Computed values

diamond-cubic germanium, P–P complex (P_Ge–P_Ge), most stable geometry for each charge state
functional: HSE06
minimum principal component of the elastic dipole tensor for q = 0 (positive = expansive): -7.3 eV
intermediate eigenvalue of the elastic dipole tensor in charge state 0 (positive for lattice expansion): -7.3 eV
P_1 in the 0 charge state (elastic dipole principal values ordered P_1 ≥ P_2 ≥ P_3, positive for dilatation of the crystal): 12.2 eV

monoclinic ZrO2 (P21/c), Co on Zr's site, in its lowest form at each charge
functional: DD-r2SCAN
remark: the supercell may bias an open shell's anisotropy; not checked against measurements
min eig(P_ij), elastic dipole tensor, q = -2, E_F − E_VBM = 0 (positive for expansion): -2.3 eV
P_2 (principal elastic dipole components ordered P_1 ≤ P_2 ≤ P_3, positive = expansive), q = -2, E_F = E_VBM: -0.5 eV
elastic dipole tensor, max. principal value (q = -2, E_F at VBM, > 0 for expansion): 7.7 eV

HfSiO4 (I41/amd), Ti on Hf's site, in its lowest form at each charge
functional: HSE06
remark: not checked against measurements
minimum principal component of the elastic dipole tensor for q = 0 (positive = expansive): -10.3 eV
intermediate eigenvalue of the elastic dipole tensor in charge state 0 (positive for lattice expansion): -10.3 eV
P_1 in the 0 charge state (elastic dipole principal values ordered P_1 ≥ P_2 ≥ P_3, positive for dilatation of the crystal): -9.0 eV

α-quartz silicon dioxide (P3221), Pd interstitial defect (Pd_i), in the lowest-energy configuration along its migration path
functional: r²SCAN
remark: a rival form or path lies close; not checked against measurements
minimum principal component of the elastic dipole tensor for q = 0 (positive = expansive): 2.0 eV
intermediate eigenvalue of the elastic dipole tensor in charge state 0 (positive for lattice expansion): 3.4 eV
P_1 in the 0 charge state (elastic dipole principal values ordered P_1 ≥ P_2 ≥ P_3, positive for dilatation of the crystal): 6.9 eV

2H-aluminium nitride, Au atom occupying an Al lattice site (Au_Al), most stable geometry for each charge state
functional: DD-r2SCAN
remark: not checked against measurements
min eig(P_ij), elastic dipole tensor, q = -2, E_F − E_VBM = 0 (positive for expansion): 5.1 eV
P_2 (principal elastic dipole components ordered P_1 ≤ P_2 ≤ P_3, positive = expansive), q = -2, E_F = E_VBM: 22.7 eV
elastic dipole tensor, max. principal value (q = -2, E_F at VBM, > 0 for expansion): 22.7 eV

ZrSiO4 (zirconium orthosilicate) (I41/amd), zirconium–oxygen divacancy (Va_Zr–Va_O), most stable geometry for each charge state
functional: DD-r2SCAN
remark: not checked against measurements
minimum principal component of the elastic dipole tensor for q = 0 (positive = expansive): -5.4 eV
intermediate eigenvalue of the elastic dipole tensor in charge state 0 (positive for lattice expansion): 9.7 eV
P_1 in the 0 charge state (elastic dipole principal values ordered P_1 ≥ P_2 ≥ P_3, positive for dilatation of the crystal): 21.8 eV

monoclinic gallia, oxygen divacancy (Va_O–Va_O), most stable geometry for each charge state
functional: DD-r2SCAN
remark: not checked against measurements
min eig(P_ij), elastic dipole tensor, q = +2, E_F − E_VBM = 0 (positive for expansion): -7.4 eV
P_2 (principal elastic dipole components ordered P_1 ≤ P_2 ≤ P_3, positive = expansive), q = +2, E_F = E_VBM: 0.7 eV
elastic dipole tensor, max. principal value (q = +2, E_F at VBM, > 0 for expansion): 5.9 eV

C54 TiSi2 (Fddd), Mg on Ti's site
functional: r²SCAN
remark: not checked against measurements
P_min, lowest principal value of the elastic dipole tensor P_ij (P > 0 for expansion): 2.4 eV
intermediate eigenvalue of the elastic dipole tensor (positive for lattice expansion): 4.9 eV
P_1 (elastic dipole principal values ordered P_1 ≥ P_2 ≥ P_3, positive for dilatation of the crystal): 9.1 eV

4H-carborundum, O–B complex (O_i–B_C), most stable geometry for each charge state
functional: HSE06
remark: not checked against measurements
min eig(P_ij), elastic dipole tensor, q = -1, E_F − E_VBM = 0 (positive for expansion): 12.7 eV
P_2 (principal elastic dipole components ordered P_1 ≤ P_2 ≤ P_3, positive = expansive), q = -1, E_F = E_VBM: 13.6 eV
elastic dipole tensor, max. principal value (q = -1, E_F at VBM, > 0 for expansion): 35.6 eV

monoclinic HfO2 (P21/c), interstitial Mn, in the lowest form on its migration path
functional: PBEsol
remark: the supercell may bias an open shell's anisotropy; not checked against measurements
min eig(P_ij), elastic dipole tensor, q = +2, E_F − E_VBM = 0 (positive for expansion): 3.1 eV
P_2 (principal elastic dipole components ordered P_1 ≤ P_2 ≤ P_3, positive = expansive), q = +2, E_F = E_VBM: 7.9 eV
elastic dipole tensor, max. principal value (q = +2, E_F at VBM, > 0 for expansion): 13.5 eV

diamond cubic elemental silicon (Fd-3m), O–H complex (O_i–H_i), most stable geometry for each charge state
functional: DD-r2SCAN
min eig(P_ij), elastic dipole tensor, q = +1, E_F − E_VBM = 0 (positive for expansion): 5.8 eV
P_2 (principal elastic dipole components ordered P_1 ≤ P_2 ≤ P_3, positive = expansive), q = +1, E_F = E_VBM: 8.2 eV
elastic dipole tensor, max. principal value (q = +1, E_F at VBM, > 0 for expansion): 17.2 eV

HfZrO4 (hafnium zirconate) (Pc), F–Al complex (F_O–Al_Hf), chemically ordered alloy, most stable configuration at every charge state
functional: HSE06
remark: not checked against measurements
minimum principal component of the elastic dipole tensor for q = 0 (positive = expansive): -6.9 eV
intermediate eigenvalue of the elastic dipole tensor in charge state 0 (positive for lattice expansion): -3.4 eV
P_1 in the 0 charge state (elastic dipole principal values ordered P_1 ≥ P_2 ≥ P_3, positive for dilatation of the crystal): 2.9 eV